Calculated properties

r²SCAN+D3(BJ) predicts that Ga7N3As4 in R3 has a calculated largest energy gap near the Fermi level of 0.913 eV and a calculated HOMO-LUMO energy gap ΔE_HL of 0.913 eV.
HSE06 predicts that Ce substituting for La in MgLa2TiO6 in P21/c (1 in 8) has a calculated HOMO-LUMO energy gap ΔE_HL of 2.596 eV, a total spin magnetic moment of the cell of 1 μ_B and a largest atomic spin magnetic moment of 0.966 μ_B.
HSE12s gives the (010) surface of Na6CdGe2 in C2/m (7.8 Å film) a vacuum work function of 3.08 eV.
r2SCAN gives Pb substituting for Sb (site 1 of 2) in Zr2TiNi4Sb4 in I-42m (1 in 12) a substitution energy E_sub of 1.61 eV.
r²SCAN+SOC predicts that the (001) facet of Nb2V2C3 (niobium vanadium carbide) in C2/m (5.0 Å film) has a vacuum work function of 3.98 eV.
vdW-DF-cx predicts that the (010) facet of MnP-type nickel germanide (5.1 Å film) has an electronic density of states near the Fermi level (within about 0.4 eV) of 0.546 states/eV per atom.
SevenNet-l3i5 (machine-learned potential) gives a neutral F interstitial in ZnTiN2 in I-42d (40-atom cell, from the pure elements) a formation energy of -1.35 eV.
r2SCAN gives ordered Al1.5Ga0.5SiO5 in Cm a ΔH_f of -2.90 eV/atom.